Simulation summary

compound	symmetry	method	calculated band gap [eV]
PdAuNiSn2	P3m1	optPBE-vdW	0.00